crystal	case	method	remark	maximum harmonic vibrational wavenumber of H [1/cm]	Q$_B$(H) [e]
substitutional H on an O site in amorphous indium antimony oxide (In/Sb = 5/1)	charge +1, with H bonded to Sb at 1.81 Å, In at 2.29 Å, and 2.57 Å from the nearest O	DFT (r2SCAN)	a learned potential made the glass; this method's wavenumbers just missed their lab check	1498	-0.45
an O vacancy holding one H in amorphous In-La oxide (In:La = 5:1)	charge -1, with H bonded to In at 1.80 Å, In at 2.35 Å, and 2.63 Å from the nearest O	DFT (r2SCAN)	a learned potential made the glass; this method's wavenumbers just missed their lab check	1516	-0.46
substitutional H on an O site in amorphous indium silicon oxide (In/Si = 14/1)	charge -1, with H bonded to In at 1.77 Å, In at 2.32 Å, and 2.57 Å from the nearest O	DFT (r2SCAN)	a learned potential made the glass; this method's wavenumbers just missed their lab check	1622	-0.41
an O vacancy holding one H in amorphous Al-Sn-Zn oxide (Al:Sn:Zn = 1:2:4)	charge -1, with H bonded to Sn at 1.73 Å, and 2.71 Å from the nearest O	DFT (r2SCAN)	a learned potential made the glass; this method's wavenumbers just missed their lab check	1818	-0.40
substitutional hydrogen on an oxygen site, H_O, in amorphous indium gallium zinc oxide (In:Ga:Zn = 3:2:1)	charge +1, with H bonded to Ga at 1.67 Å, In at 2.05 Å, and 2.52 Å from the nearest O	DFT (r2SCAN)	a learned potential made the glass; this method's wavenumbers just missed their lab check	1451	-0.45
hydrogen interstitial defect in a-In-Sn-O, In/Sn = 1/1	charge -1, with H bonded to Sn at 1.85 Å, Sn at 2.11 Å, In at 2.26 Å, and 2.27 Å from the nearest O	DFT (r2SCAN)	a learned potential made the glass; this method's wavenumbers just missed their lab check	1546	-0.47
interstitial H in a non-crystalline In-Mg-Zn mixed oxide (In:Mg:Zn = 3:1:2 by moles of metal)	charge -1, with H bonded to Zn at 1.59 Å, Zn at 1.75 Å, and 2.46 Å from the nearest O	DFT (r2SCAN)	a learned potential made the glass; this method's wavenumbers just missed their lab check	1765	-0.42
substitutional hydrogen on an oxygen site, H_O, in amorphous indium tin zinc oxide (In:Sn:Zn = 4:1:1)	charge -1, with H bonded to In at 1.90 Å, In at 2.27 Å, and 2.57 Å from the nearest O	DFT (r2SCAN)	a learned potential made the glass; this method's wavenumbers just missed their lab check	1132	-0.47
interstitial H in amorphous In-Al-Zn oxide (In:Al:Zn = 3:1:2)	charge -1, with H bonded to Zn at 1.67 Å, Zn at 1.68 Å, and 2.50 Å from the nearest O	DFT (r2SCAN)	a learned potential made the glass; this method's wavenumbers just missed their lab check	1379	-0.41
hydrogen interstitial defect in a-Sn-Zn-O, Sn/Zn = 2/1	charge -1, with H bonded to Sn at 1.73 Å, and 2.49 Å from the nearest O	DFT (r2SCAN)	a learned potential made the glass; this method's wavenumbers just missed their lab check	1816	-0.34
substitutional H on an O site in amorphous indium tungsten oxide (In/W = 5/1)	charge +1, with H bonded to In at 1.91 Å, In at 2.12 Å, and 2.74 Å from the nearest O	DFT (r2SCAN)	a learned potential made the glass; this method's wavenumbers just missed their lab check	1248	-0.49
substitutional hydrogen on an oxygen site, H_O, in amorphous indium gallium magnesium oxide (In:Ga:Mg = 1:1:1)	charge -1, with H bonded to In at 1.76 Å, and 2.35 Å from the nearest O	DFT (r2SCAN)	a learned potential made the glass; this method's wavenumbers just missed their lab check	1708	-0.44
substitutional H on an O site in amorphous indium hafnium oxide (In/Hf = 5/1)	charge +1, with H bonded to In at 1.70 Å, and 2.40 Å from the nearest O	DFT (r2SCAN)	a learned potential made the glass; this method's wavenumbers just missed their lab check	1863	-0.29
interstitial H in a non-crystalline In-Ga-Sn mixed oxide (In:Ga:Sn = 1:1:1 by moles of metal)	charge -1, with H bonded to In at 1.76 Å, and 2.49 Å from the nearest O	DFT (r2SCAN)	a learned potential made the glass; this method's wavenumbers just missed their lab check	1632	-0.41